elementary step MoCl$_5$* → MoCl$_4$* + Cl* on Si-covered Mo(110) with 10.7 preadsorbed Si atoms per nm², in-plane cell area 1.12 nm²
functional: rev-vdW-DF2
remark: this method missed its lab check on clean surfaces' barriers; no saddle, as the path falls straight to the products
top of the proposed energy profile, with the gas-phase reactant as the zero of energy: -2.56 eV

reaction O2* → 2 O* on Ru(0001) precovered with 2.9 tmm per nm², 1.02 nm² cell, tmm: trimethylenemethane
functional: RPBE//rev-vdW-DF2
remark: any barrier to entering the layer is left out; no saddle, as the path falls straight to the products; the top lies below the separated reactants or products
top of the proposed energy profile, with the gas-phase reactant as the zero of energy: -1.15 eV